DFT results

When ZnSeF (space group C2) ((001) in-plane biaxial strain of +1.6%) is calculated with PBEsol, the volume is 21.4 Å³ per atom. We ran PBEsol on Ti2Sn3C5 (space group P3m1) (remark: without LO-TO splitting) and found that its highest zone-center phonon frequency is 712 cm⁻¹. We ran r2SCAN+rVV10 on Ti<sub>3</sub>Co<sub>2</sub>Ag<sub>3</sub> (space group P-62m) and found that its calculated band gap is 0.00 eV. We ran MN12-L on MgSiO<sub>3</sub> (space group C2/m) and found that its calculated smallest direct gap is 6.109 eV. Measurements on MgSiO3 (enstatite, Pbca) find a band gap of 8.8 eV (300 K, normal-incidence specular reflectance).